Computed values

Ba2Mn2Sb2O (P63/mmc), (0001) surface, ending in BaO over Mn, from the bulk band edges
functional: HSE06
E$_{vac}$ − E$_{VBM}$: 2.04 eV